Compound; Symmetry; Theory; Result
magnesium rhodium gallium boride Mg2Rh5GaB2; P4/mbm; r²SCAN; "quadrupole coupling size (Ga) 15.3 MHz; highest NQR line (Ga) 7.66 MHz; field gradient Vzz (B) 0.33 ×10²¹ V/m²; field gradient's asymmetry (B) 0.05; quadrupole coupling size (B) 0.328 MHz; highest NQR line (B) 0.164 MHz"
Na-Ra-Sn compound Na2RaSn; Pmmn; r²SCAN; energy of formation -0.4 eV/atom
CsAmNb2O7; Pmc21; HSE06; computed least direct gap 2.70 eV
Mn-Cr-Al compound Mn2CrAl; P4/mmm; r²SCAN; net moment 1.0 μB/atom